germanium (100)-(2×1) with a single hydrogen on each dimer atom, after 6.3 H per nm² are replaced by bromine, cell area 1.28 nm² by r2SCAN+rVV10 => Q_Bader (mean) of added Br bound to 1 Ge -0.42 e, mean Br-Ge bond length for added bromine bonded to 1 Ge 2.302 Å